DFT results

* Cd2 Hg2 Se1 Te3 [Fmm2]: r2SCAN calculated minimum direct energy gap 0.204 eV
* As1 O6 Sb1 U1, two-dimensional crystal, +3% biaxial strain in its plane: HISS calculated minimum direct energy gap 4.588 eV